DFT results

Task: estimate the rev-vdW-DF2 result for subsurface interstitial N under the Sc-terminated ScSi(010) surface (axes c < a < b, 1.7 N atoms/nm², most stable site up to 2.15 Å deep).
Answer: frozen-host frequency of the lowest-lying of the three vibrational modes of the nitrogen atom 319 cm^-1, middle of the three vibrational frequencies of N (host atoms fixed) 530 cm^-1 and N vib. freq. (fixed host, max. of 3 modes) 676 cm^-1